Ba2 La12 Pd1 Te13 (R$\bar{3}$, rhombohedral)
functional: r2SCAN+rVV10
formation energy per atom: -1.78 eV per atom

Co1 Si4 (P4/mmm, tetragonal)
functional: PBEsol
formation energy per atom: -0.27 eV per atom

Bi2 N5 Sr2 Zr10 (I$\bar{4}$m2, tetragonal)
functional: r²SCAN
formation energy per atom: -1.27 eV per atom

Sr1 Zn11 (I4$_{1}$/amd, tetragonal)
functional: r²SCAN
formation energy per atom: -0.21 eV per atom

Ge2TeSe (R3m)
functional: r2SCAN+rVV10
formation energy per atom: -0.10 eV per atom

Au12 C21 Si2 Ti28 (P$\bar{1}$, triclinic)
functional: r²SCAN
formation energy per atom: -0.81 eV per atom

Ag1 Nb3 O8 (C2/c, monoclinic)
functional: r²SCAN
formation energy per atom: -2.56 eV per atom

CaTbAlTe4 (Pnma)
functional: r2SCAN+rVV10
formation energy per atom: -1.31 eV per atom

Cd5 Hg5 S8 Te2 (P2$_{1}$, monoclinic)
functional: r2SCAN+rVV10
formation energy per atom: -0.47 eV per atom

antimony orthophosphate (P2$_{1}$/m, monoclinic)
functional: r2SCAN+rVV10
formation energy per atom: -2.07 eV per atom

Ca1 Cs2 F6 Mg1 (Pm$\bar{3}$m, cubic)
functional: r2SCAN+rVV10
formation energy per atom: -3.67 eV per atom

Ca15PbO16 (Im-3m)
functional: HSE06
formation energy per atom: -2.85 eV per atom